DFT results

r²SCAN predicts that Ta at the symmetric [1-210] tilt grain boundary with (10-13) boundary plane in hcp Ru (solute on the Ru site 2.3 Å away from the interface plane, boundary area of 0.67 nm² per solute atom) (remark: this method missed its lab check) has an energy of the segregated solute minus that of the solute on a substitutional site in bulk Ru of -0.14 eV.